Rh8HfMg3 [#156] by hybrid DFT (HSE06) => calculated band gap 0.00 eV
PdRb2H6 [#225] by GW (G₀W₀@r2SCAN) => calculated band gap 6.17 eV
Mo2As3 [#12], +0.8% isotropic strain within the (001) plane by hybrid DFT (HSE06) => calculated band gap 0.00 eV
Al4Ga3NiCa2 [#115] by DFT (PBEsol) => calculated band gap 0.00 eV
PbPt5P [#123], biaxially strained by +2.4% in the (110) plane, cell otherwise fixed by hybrid DFT (HSE06) => calculated band gap 0.00 eV
AlGa5P2As4 [#25] by HSE06@PBE => calculated band gap 1.92 eV
Zr2RuPt3Si4 [P-4m2] by r2SCAN+rVV10 => calculated band gap 0.00 eV
Pt15Mn [#221] by PBEsol+DMFT => calculated band gap 0.00 eV